Simulation summary

At the r2SCAN level, NpRu₂Zn [P4/mmm, no. 123] shows a computed VBM–CBM gap of 0.00 eV.

According to r2SCAN+rVV10, the (100) surface of La2Y2O [P4/mmm] has a surface energy per unit area of 1.05 J/m².

According to r2SCAN+U, a neutral O vacancy in NiSnO₃ [R-3, no. 148] (oxygen chemical potential at its upper limit) has a ΔEf of 4.39 eV.

At the r2SCAN level, Pd₄GaGe₃ [Cm, no. 8] shows an E_f of -0.37 eV atom⁻¹.

According to r2SCAN, ScFeCo₂ [Fm-3m, no. 225] has a net magnetic moment μ of 1.26 μ_B/atom.

At the HSE06 level, Ag2CuPTe4 [I-4] shows a computed smallest direct gap of 0.53 eV and a bandgap calculated with spin–orbit coupling (SOC) of 0.34 eV.

According to r2SCAN, Ag₂ZnSiO₄ [Pc, no. 7] has an E_f of -1.60 eV atom⁻¹.

At the r2SCAN level, Sc₃AsN [Cmcm, no. 63] shows a shear modulus of 87 GPa and a Young's modulus (Y) of 209 GPa.

According to r2SCAN+U, TlCa₈Cr₇F₄₀ [P-1, no. 2] has a computed VBM–CBM gap of 2.96 eV.

According to r2SCAN+U, Mg24Zn4Ni3SnO32 [I4/mmm] has a cell volume per atom of 9.6 Å³ per atom.

At the r2SCAN level, Ca3Ag3Zn2 [Cmcm] shows a shear modulus of 19 GPa and a Young's modulus (Y) of 50 GPa.

According to r2SCAN, La₃Ga₅HfO₁₄ [P321, no. 150] has a cell volume per atom of 13.4 Å³ per atom.

According to r2SCAN, YRh4Ge6 [I-42m] has a net magnetic moment μ of 0.00 μ_B/atom.

At the HSE06, as a correction to r2SCAN level, the (10-1) surface of Ca3Al3N5 [P-1] shows an electron affinity χ calculated with HSE06 of -0.10 eV and an IP (HSE06, most stable facet) of 3.72 eV.

At the r2SCAN+rVV10 level, a neutral S vacancy in NdPS [Pnma, no. 62] (sulfur chemical potential at its upper limit) shows a ΔEf of 3.73 eV.

According to r2SCAN+rVV10, CaGeN [P4/nmm] has a shear modulus of 59 GPa and a Young's modulus (Y) of 146 GPa.